helvite (Be3Mn4Si3O12S) by revPBE -> energy of formation -2.2 eV per atom